DFT results

| crystal | system | method | remark | result |
|---|---|---|---|---|
| a free-standing (111) film of 4 cation layers cut from polar orthorhombic (Pca21) ZrO2 | polar axis c, with 4 H2O taken up on each face and 1 × (H⁺ taken off on the positive face and H⁺ added on the negative face) per 46 Å² cell | r²SCAN+rVV10 | not checked against measurements | effective coordination number in cation layer 1, counted from the positively polarized surface 6.9; effective coordination number in cation layer 2, counted from the positively polarized surface 6.8; effective coordination number in cation layer 3, counted from the positively polarized surface 6.7; effective coordination number in cation layer 4, counted from the positively polarized surface 6.7 |
| polar o-phase (Pca21) HfO2 (101) film with 8 layers of metal ions and vacuum on both sides | polar axis along c, 1×2 cell, OH⁻ added to the positive face and H⁺ to the negative face, 3 of each per 73 Å² cell | r²SCAN+rVV10 | not checked against measurements | effective coordination number in cation layer 1, counted from the positively polarized surface 5.4; effective coordination number in cation layer 2, counted from the positively polarized surface 6.8; effective coordination number in cation layer 3, counted from the positively polarized surface 7.1; effective coordination number in cation layer 4, counted from the positively polarized surface 6.7; effective coordination number in cation layer 5, counted from the positively polarized surface 6.7; effective coordination number in cation layer 6, counted from the positively polarized surface 6.7 |
| freestanding rutile-type TiO2 (P42/mnm) nanosheet with (101) faces and a thickness of 6 cation layers | bare slab subjected to a biaxial strain of -2% | r²SCAN+rVV10 | not checked against measurements | cation layer 1 effective coordination number (layers numbered from the surface, mean of top and bottom) 4.5; cation layer 2 effective coordination number (layers numbered from the surface, mean of top and bottom) 5.8; cation layer 3 effective coordination number (layers numbered from the surface, mean of top and bottom) 5.9 |
| vacuum-separated Hf0.5Zr0.5O2 (111) slab containing 5 cation planes and constructed from the nonpolar orthorhombic structure (space group Pbcn) | orientation given in the axes of a 4.9 × 5.7 × 5.2 Å cell, Hf planes alternating with Zr planes, 4 H2O per surface, in-plane cell area 48 Å² | r²SCAN+rVV10 | not checked against measurements; some molecules are loosely bound and turn easily; sensitive to the arrangement of H | CN_eff (cation layer 1 from the higher-E_vac side) 5.7; CN_eff (cation layer 2 from the higher-E_vac side) 5.8; CN_eff (cation layer 3 from the higher-E_vac side) 5.8; CN_eff (cation layer 4 from the higher-E_vac side) 5.8; CN_eff (cation layer 5 from the higher-E_vac side) 5.7 |
| (001)-cut slab of alpha-PbO2-type SnO2 (Pbcn) with 5 cationic layers and vacuum on both sides | indexing cell: 4.7 × 5.7 × 5.2 Å, adsorbates: none | r²SCAN+rVV10 | not checked against measurements | cation layer 1 effective coordination number (layers numbered from the surface, mean of top and bottom) 4.8; cation layer 2 effective coordination number (layers numbered from the surface, mean of top and bottom) 6.0; cation layer 3 effective coordination number (layers numbered from the surface, mean of top and bottom) 6.0 |
| free-standing (001) nanosheet of β-Ga2O3 (C2/m) containing 6 layers of cations | indexed using lattice parameters 12.2, 3.0 and 5.8 Å, 2×1 simulation cell, 1 H2O per 37 Å² added to each of the two surfaces | r²SCAN+rVV10 | not checked against measurements | cation layer 1 effective coordination number (layers numbered from the surface, mean of top and bottom) 4.8; cation layer 2 effective coordination number (layers numbered from the surface, mean of top and bottom) 4.9; cation layer 3 effective coordination number (layers numbered from the surface, mean of top and bottom) 4.9 |
| freestanding rutile-type GeO2 (P42/mnm) nanosheet with (101) faces and a thickness of 6 cation layers | (2×1) surface cell of 46 Å², 1 NH3 adsorbed per side | r²SCAN+rVV10 | not checked against measurements | cation layer 1 effective coordination number (layers numbered from the surface, mean of top and bottom) 4.9; cation layer 2 effective coordination number (layers numbered from the surface, mean of top and bottom) 6.0; cation layer 3 effective coordination number (layers numbered from the surface, mean of top and bottom) 6.0 |
| a free-standing (110) film of 6 cation layers cut from rock salt (Fm-3m) AlN | bare | r²SCAN+rVV10 | not checked against measurements | cation layer 1 effective coordination number (layers numbered from the surface, mean of top and bottom) 3.9; cation layer 2 effective coordination number (layers numbered from the surface, mean of top and bottom) 5.7; cation layer 3 effective coordination number (layers numbered from the surface, mean of top and bottom) 5.9 |
| 10-cation-layer α-Al2O3(11-20) slab (corundum, R-3c) in vacuum | indexing cell: 4.8 × 4.8 × 13.0 Å, adsorbates: none | r²SCAN+rVV10 | not checked against measurements | cation layer 1 effective coordination number (layers numbered from the surface, mean of top and bottom) 4.5; cation layer 2 effective coordination number (layers numbered from the surface, mean of top and bottom) 5.8; cation layer 3 effective coordination number (layers numbered from the surface, mean of top and bottom) 5.8; cation layer 4 effective coordination number (layers numbered from the surface, mean of top and bottom) 5.8; cation layer 5 effective coordination number (layers numbered from the surface, mean of top and bottom) 5.8 |